Calculated properties

monoclinic BaZn2F6 in C2/m
functional: r2SCAN shifted to the HSE06 gap
refractive index at long wavelengths: 1.45
electronic permittivity: 2.12
refractive index at 589 nm: 1.46
birefringence at long wavelengths: 0.012
birefringence at 589 nm: 0.012
Abbe number: 90

LaAg3F12 in R-3c
functional: r2SCAN shifted to the HSE06 gap
refractive index at long wavelengths: 1.86
electronic permittivity: 3.46
refractive index at 589 nm: 1.94
birefringence at long wavelengths: 0.499
birefringence at 589 nm: 0.585
Abbe number: 14